With MACE-MPA-0 (machine-learned potential), we obtain for a Zr_Y center in YSc4Hf (space group Amm2) (1 in 6) a ΔE_sub of -0.14 eV.